HSE06+SOC run on AlAs/In0.125Ga0.875P0.75Sb0.25 heterojunction (substrate: GaAs(001)) finished: CBO (second layer relative to the first layer) = 0.224 eV, VBO (first layer relative to the second layer) = -0.700 eV, calculated energy gap of the first layer = 1.971 eV, calculated energy gap of the second layer = 1.495 eV
HSE06+SOC run on SiGe (Ge content 84.375%)/Si0.625Ge0.3125Sn0.0625 heterojunction (substrate: Si0.25Ge0.75(110)) finished: CBO (second layer relative to the first layer) = -0.258 eV, VBO (first layer relative to the second layer) = 0.292 eV, calculated energy gap of the first layer = 0.885 eV, calculated energy gap of the second layer = 0.919 eV
HSE06+SOC run on AlAsSb (Sb content 25%)/InAlAs (In content 31.25%) heterojunction (substrate: InP(110)) finished: CBO (second layer relative to the first layer) = -0.125 eV, VBO (first layer relative to the second layer) = 0.159 eV, calculated energy gap of the first layer = 1.599 eV, calculated energy gap of the second layer = 1.633 eV
HSE06+SOC run on AlGaAs (Al content 75%)/AlGaAs (Al content 12.5%) heterojunction (substrate: GaAs(001)) finished: CBO (second layer relative to the first layer) = -0.161 eV, VBO (first layer relative to the second layer) = -0.361 eV, calculated energy gap of the first layer = 1.961 eV, calculated energy gap of the second layer = 1.439 eV